{"formula": "MgRhGa2", "sg": "P21/c", "xc": "DFT-r2SCAN", "volume [Å³/atom]": 16.2}
{"formula": "Ca3LaIn4", "sg": "R-3m", "xc": "DFT-r2SCAN", "shear modulus [GPa]": 21.1, "tensile modulus [GPa]": 54.3, "Poisson's coefficient ν": 0.28, "density ρ [g/cc]": 5.13, "K [GPa]": 41.6, "elastic anisotropy index Aᵁ": 3.5}
{"formula": "layered perovskite La2Ag2Ti3O10", "xc": "DFT-HSE06", "calculated energy gap [eV]": 3.36}
{"formula": "Fe2 S1 Se1", "sg": "P4mm", "xc": "r2SCAN+rVV10", "effective mass of conduction electrons within the a–b plane [m_0]": 1.7, "electron m* (∥ c) [m_0]": 2.2}